MoNbHf₄C₄N₂ [C2, #5] was studied in PET-MAD-S 1.6 (machine-learned potential), where its G_VRH equals 144.5 GPa, its Young's modulus E in the Hill approximation equals 363.9 GPa, its maximum zone-centre phonon frequency ω_max of the modelled cell equals 698.4 cm⁻¹, its energy relative to the composition-weighted average of Hf₄NbMoN₆ and Hf₄NbMoC₆ in their Amm2 forms equals -14.41 meV/atom, its Poisson's ratio (Hill) equals 0.260 and its aggregate compressional wave velocity V_P equals 6.159 km/s.

Within EAM (force field), Ni₁₀PtPdFe₄ [P2/m, #10] is found to have a G_VRH of 61.51 GPa, a Young's modulus E in the Hill approximation of 163.8 GPa, a maximum zone-centre phonon frequency ω_max of the modelled cell of 297.0 cm⁻¹, an energy relative to the composition-weighted average of Fe₂PdNi₅ and Fe₂PtNi₅ in their Pbam forms of 0.640 meV/atom, a Poisson's ratio (Hill) of 0.332 and an aggregate compressional wave velocity V_P of 4.928 km/s.

Within MACE-MPA-0 (machine-learned potential), Fe₅Si [P3̄m1, #164] is found to have a G_VRH of 86.07 GPa, a Young's modulus E in the Hill approximation of 224.4 GPa, an elastic stiffness coefficient c11 of 340.5 GPa, an elastic stiffness coefficient c12 of 139.3 GPa, an elastic stiffness coefficient c13 of 103.2 GPa and an elastic stiffness coefficient c33 of 343.9 GPa.

CsZnAs [P4/nmm] was studied in PET-OMAD-S (machine-learned potential), where its G_VRH equals 19.98 GPa, its Young's modulus E in the Hill approximation equals 47.61 GPa, its elastic stiffness coefficient c11 equals 55.64 GPa, its elastic stiffness coefficient c12 equals 13.92 GPa, its elastic stiffness coefficient c13 equals 16.50 GPa and its elastic stiffness coefficient c33 equals 32.53 GPa.

Within MACE-MPA-0 (machine-learned potential), NiPd₂CoFe₃Mn [C2/m, #12] is found to have a G_VRH of 67.59 GPa, a Young's modulus E in the Hill approximation of 176.6 GPa, a maximum zone-centre phonon frequency ω_max of the modelled cell of 255.7 cm⁻¹, a Poisson's ratio (Hill) of 0.306, an aggregate compressional wave velocity V_P of 5.224 km/s and a shear sound speed (polycrystalline) of 2.759 km/s.

Within MACE-MPA-0 (machine-learned potential), Pb₃InPd₂ [Fmm2, #42] is found to have a G_VRH of 17.89 GPa, a Young's modulus E in the Hill approximation of 48.83 GPa, a maximum zone-centre phonon frequency ω_max of the modelled cell of 134.4 cm⁻¹, an energy relative to the composition-weighted average of PdIn₂ and PdPb₂ in their I4/mcm forms of 12.06 meV/atom, a Poisson's ratio (Hill) of 0.365 and an aggregate compressional wave velocity V_P of 2.744 km/s.

Nb₄Ta₂CN₅ [C2/m, #12] was studied in PET-OMAD-S (machine-learned potential), where its G_VRH equals 174.6 GPa, its Young's modulus E in the Hill approximation equals 439.4 GPa, its Poisson's ratio (Hill) equals 0.258, its aggregate compressional wave velocity V_P equals 7.061 km/s, its shear sound speed (polycrystalline) equals 4.032 km/s and its θ_D from the mean sound velocity equals 609.1 K.

Within PET-OMat-S (machine-learned potential), Ga₂Au₈Sc [C2/m, #12] is found to have a G_VRH of 15.09 GPa, a Young's modulus E in the Hill approximation of 43.08 GPa, a Poisson's ratio (Hill) of 0.428, an aggregate compressional wave velocity V_P of 2.847 km/s, a shear sound speed (polycrystalline) of 1.011 km/s and a θ_D from the mean sound velocity of 130.5 K.

Sn₃NiIr₇Ge [Cm, #8] was studied in SevenNet-l3i5 (machine-learned potential), where its G_VRH equals 44.84 GPa, its Young's modulus E in the Hill approximation equals 125.3 GPa, its maximum zone-centre phonon frequency ω_max of the modelled cell equals 232.4 cm⁻¹, its energy relative to the composition-weighted average of Ir₇NiGe₄ and Ir₇NiSn₄ in their C2/m forms equals 11.88 meV/atom, its Poisson's ratio (Hill) equals 0.398 and its aggregate compressional wave velocity V_P equals 4.065 km/s.

ZnMgTe₂ [Pmn2₁, #31] was studied in r²SCAN, where its G_VRH equals 18.31 GPa, its Young's modulus E in the Hill approximation equals 48.09 GPa, its Poisson's ratio (Hill) equals 0.314, its aggregate compressional wave velocity V_P equals 3.818 km/s, its shear sound speed (polycrystalline) equals 1.990 km/s and its θ_D from the mean sound velocity equals 211.1 K.

double perovskite CaHe₂ZrF₆ was studied in PET-MAD-S 1.6+D3(BJ) (machine-learned potential), where its G_VRH equals 14.96 GPa, its Young's modulus E in the Hill approximation equals 41.10 GPa, its elastic stiffness coefficient c11 equals 139.8 GPa, its elastic stiffness coefficient c12 equals 11.44 GPa, its elastic stiffness coefficient c44 equals 1.90 GPa and its Poisson's ratio (Hill) equals 0.374.

AgCoHf₄ [P4/mmm, #123] was studied in MACE-MPA-0 (machine-learned potential), where its G_VRH equals 47.57 GPa, its Young's modulus E in the Hill approximation equals 125.4 GPa, its elastic stiffness coefficient c11 equals 200.2 GPa, its elastic stiffness coefficient c12 equals 62.58 GPa, its elastic stiffness coefficient c13 equals 96.08 GPa and its elastic stiffness coefficient c33 equals 132.3 GPa.

Ag₂Pt₃ [R3̄m, #166] was studied in PET-OMat-S (machine-learned potential), where its G_VRH equals 55.77 GPa, its Young's modulus E in the Hill approximation equals 150.9 GPa, its elastic stiffness coefficient c11 equals 296.1 GPa, its elastic stiffness coefficient c12 equals 122.0 GPa, its elastic stiffness coefficient c13 equals 115.6 GPa and its elastic stiffness coefficient c33 equals 250.3 GPa.

Cu₄PtTa [F4̄3m, #216] was studied in PBEsol, where its G_VRH equals 99.84 GPa, its Young's modulus E in the Hill approximation equals 260.6 GPa, its elastic stiffness coefficient c11 equals 353.5 GPa, its elastic stiffness coefficient c12 equals 157.8 GPa, its elastic stiffness coefficient c44 equals 101.2 GPa and its Poisson's ratio (Hill) equals 0.305.

Within PBEsol, RuSbP [Pmn2₁, #31] is found to have a G_VRH of 105.6 GPa, a Young's modulus E in the Hill approximation of 260.0 GPa, a Poisson's ratio (Hill) of 0.231, an aggregate compressional wave velocity V_P of 6.138 km/s, a shear sound speed (polycrystalline) of 3.631 km/s and a θ_D from the mean sound velocity of 460.9 K.

Within PET-OMat-S (machine-learned potential), Al₄GaCo₅ [P4/mmm, #123] is found to have a G_VRH of 92.40 GPa, a Young's modulus E in the Hill approximation of 235.7 GPa, an elastic stiffness coefficient c11 of 246.0 GPa, an elastic stiffness coefficient c12 of 139.4 GPa, an elastic stiffness coefficient c13 of 138.8 GPa and an elastic stiffness coefficient c33 of 247.6 GPa.

Within PET-OMAD-S (machine-learned potential), Ga₃In₂P₄As [Imm2, #44] is found to have a G_VRH of 35.06 GPa, a Young's modulus E in the Hill approximation of 89.86 GPa, a maximum zone-centre phonon frequency ω_max of the modelled cell of 359.2 cm⁻¹, a Poisson's ratio (Hill) of 0.281, a hardness (Vickers, empirical estimate) of 5.294 GPa and an aggregate compressional wave velocity V_P of 4.960 km/s.

Within PET-OMat-S (machine-learned potential), Si₄Sn₃Ge [P4̄3m, #215] is found to have a G_VRH of 37.55 GPa, a Young's modulus E in the Hill approximation of 92.15 GPa, an elastic stiffness coefficient c11 of 92.49 GPa, an elastic stiffness coefficient c12 of 38.11 GPa, an elastic stiffness coefficient c44 of 46.63 GPa and a Poisson's ratio (Hill) of 0.227.

HfTiO4 [I41md] was studied in vdW-DF-cx, where its G_VRH equals 97.93 GPa, its Young's modulus E in the Hill approximation equals 256.3 GPa, its Poisson's ratio (Hill) equals 0.309, its aggregate compressional wave velocity V_P equals 7.111 km/s, its shear sound speed (polycrystalline) equals 3.741 km/s and its θ_D from the mean sound velocity equals 552.0 K.

AlIn₄P₃Sb₂ [I4̄m2, #119] was studied in PET-OMat-S (machine-learned potential), where its G_VRH equals 26.21 GPa, its Young's modulus E in the Hill approximation equals 66.99 GPa, its elastic stiffness coefficient c11 equals 90.59 GPa, its elastic stiffness coefficient c12 equals 22.11 GPa, its elastic stiffness coefficient c13 equals 38.90 GPa and its elastic stiffness coefficient c33 equals 72.22 GPa.

Within r²SCAN+rVV10, CoRhTe2Br2 [Pm] is found to have a G_VRH of 18.01 GPa, a Young's modulus E in the Hill approximation of 45.93 GPa, an energy relative to the composition-weighted average of CoTeBr and RhTeBr in their R3m forms of 6.577 meV/atom and a Poisson's ratio (Hill) of 0.275.

Within PBEsol+D3, As₃Se₂SCl₃ [R3, #146] is found to have a G_VRH of 23.37 GPa, a Young's modulus E in the Hill approximation of 58.75 GPa, a maximum zone-centre phonon frequency ω_max of the modelled cell of 320.6 cm⁻¹, an energy relative to the composition-weighted average of AsSeCl and AsSCl in their P3m1 forms of 0.791 meV/atom and a Poisson's ratio (Hill) of 0.257.

Sn₇Cu₄Ni₂Sb [Pm, #6] was studied in PET-OMat-S (machine-learned potential), where its G_VRH equals 26.17 GPa, its Young's modulus E in the Hill approximation equals 70.67 GPa, its maximum zone-centre phonon frequency ω_max of the modelled cell equals 227.7 cm⁻¹, its Poisson's ratio (Hill) equals 0.350, its aggregate compressional wave velocity V_P equals 3.811 km/s and its shear sound speed (polycrystalline) equals 1.830 km/s.

Within MACE-MPA-0 (machine-learned potential), Ni₂YMgSi₂ [P3̄m1, #164] is found to have a G_VRH of 62.94 GPa, a Young's modulus E in the Hill approximation of 157.1 GPa, an elastic stiffness coefficient c11 of 223.6 GPa, an elastic stiffness coefficient c12 of 72.80 GPa, an elastic stiffness coefficient c13 of 46.97 GPa and an elastic stiffness coefficient c33 of 168.3 GPa.

SnGaMn [I4/mmm, #139] was studied in PET-OMat-S (machine-learned potential), where its G_VRH equals 42.76 GPa, its Young's modulus E in the Hill approximation equals 103.0 GPa, its elastic stiffness coefficient c11 equals 95.49 GPa, its elastic stiffness coefficient c12 equals 50.12 GPa, its elastic stiffness coefficient c13 equals 19.71 GPa and its elastic stiffness coefficient c33 equals 155.5 GPa.

CuYMgP₂ [P3m1, #156] was studied in PET-OMat-S (machine-learned potential), where its G_VRH equals 40.13 GPa, its Young's modulus E in the Hill approximation equals 100.4 GPa, its elastic stiffness coefficient c11 equals 157.0 GPa, its elastic stiffness coefficient c12 equals 47.21 GPa, its elastic stiffness coefficient c13 equals 44.64 GPa and its elastic stiffness coefficient c33 equals 68.79 GPa.

Within EAM (force field), Ag₄PtTi₇ [C2/m, #12] (remark: doubtful: it relaxed to a cell whose proportions differ from the given one's by over 8%) is found to have a G_VRH of 29.60 GPa, a Young's modulus E in the Hill approximation of 81.42 GPa, a maximum zone-centre phonon frequency ω_max of the modelled cell of 274.9 cm⁻¹, an energy relative to the composition-weighted average of Pt₂Ag and Ti₂Ag in their Cmmm forms of 18.81 meV/atom, a Poisson's ratio (Hill) of 0.375 and an aggregate compressional wave velocity V_P of 4.415 km/s.

Within SevenNet-l3i5 (machine-learned potential), chalcopyrite CdSiAs₂ is found to have a G_VRH of 19.70 GPa, a Young's modulus E in the Hill approximation of 53.02 GPa, an elastic stiffness coefficient c11 of 77.81 GPa, an elastic stiffness coefficient c12 of 50.00 GPa, an elastic stiffness coefficient c13 of 48.55 GPa and an elastic stiffness coefficient c33 of 67.05 GPa.

Within PBEsol, Li5CuO4 [C2/m] is found to have a G_VRH of 45.43 GPa, a Young's modulus E in the Hill approximation of 115.5 GPa, a Poisson's ratio (Hill) of 0.271, an aggregate compressional wave velocity V_P of 7.090 km/s and a shear sound speed (polycrystalline) of 3.974 km/s.

Ni₂RuCoSi₂ [Pmn2₁, #31] was studied in MACE-MPA-0 (machine-learned potential), where its G_VRH equals 82.75 GPa, its Young's modulus E in the Hill approximation equals 220.0 GPa, its maximum zone-centre phonon frequency ω_max of the modelled cell equals 382.1 cm⁻¹, its energy relative to the composition-weighted average of CoNiSi and RuNiSi in their Pnma forms equals 19.80 meV/atom, its Poisson's ratio (Hill) equals 0.329 and its aggregate compressional wave velocity V_P equals 6.369 km/s.

Within PET-MAD-S 1.6 (machine-learned potential), RhCu3Ga3 [P63/m] is found to have a G_VRH of 44.08 GPa, a Young's modulus E in the Hill approximation of 118.2 GPa, an elastic stiffness coefficient c11 of 161.8 GPa, an elastic stiffness coefficient c12 of 98.15 GPa, an elastic stiffness coefficient c13 of 96.16 GPa and an elastic stiffness coefficient c33 of 222.3 GPa.

Within r²SCAN, Zn₃MgSe₂S₂ [Cmm2, #35] is found to have a G_VRH of 28.33 GPa, a Young's modulus E in the Hill approximation of 74.49 GPa, a Poisson's ratio (Hill) of 0.315, an aggregate compressional wave velocity V_P of 4.986 km/s, a shear sound speed (polycrystalline) of 2.594 km/s and a θ_D from the mean sound velocity of 309.3 K.